When the product complex of the gas-phase ligand exchange Co(Me-amd)2 + Al(CH3)3 → Co(Me-amd)(CH3) + Al(Me-amd)(CH3)2 (quartet; Me-amd: N,N'-dimethylacetamidinate) is calculated with ωB97X-D3(BJ), the r(Co–N) of the scissile bond is 2.11 Å, the Co-N Mayer bond order (bond broken by the reaction) is 0.69, the r(Al–C) of the scissile bond is 4.78 Å, the Al-C Mayer bond order (bond broken by the reaction) is 0.00, the r_Co–C (bond formed during the reaction) is 2.00 Å and the Mayer bond order (MBO) of the Co–C bond created during the reaction is 1.04.